Compound; System; Method; Remark; Isotropic 14N hyperfine splitting constant of the atom bearing the most spin density, in the +3 charge state [MHz]
oxygen vacancy after NH addition in the near-interface region of an all-amorphous SiO2-on-InGaZnO4 stack (model #2); 0.5 Å deep in a-InGaZnO4, measured from interface 1; HSE; "one site in one model; the passivant doesn't stay bonded at the defect; this method missed its lab check"; 29.5